Calculated properties

Formula, System, Functional, Remark, "Lowest unoccupied level of the slab (after the step, with any gaseous product gone, relative to vacuum) [eV]"
non-crystalline SiO2 bearing 4.1 surface OH groups per nm², "reaction (O)2Ta(NMe2)3* + H2O → (O)2Ta(NMe2)2(OH)* + HNMe2 (co-reactant's ligand exchange; following O-H* + Ta(NMe2)5 → O-Ta(NMe2)4* + HNMe2 and then O-H* + O-Ta(NMe2)4* → (O)2Ta(NMe2)3* + HNMe2; the grafted Ta is bonded to two O of the surface), 1.45 nm² surface cell", HSE06-D3(BJ)//r2SCAN+rVV10, one patch of a glass that a learned potential made, -1.63
(2×1) dimer reconstruction of silicon (100) bearing one chemisorbed hydrogen atom on each dimer atom, "reaction Si-H* + TaF5 → Si-TaF4* + HF (ligand exchange on a hydrogen-ended surface), 1.18 nm² surface cell", r2SCAN+rVV10, "its k-points omit Γ, so the gap may be too wide", -3.76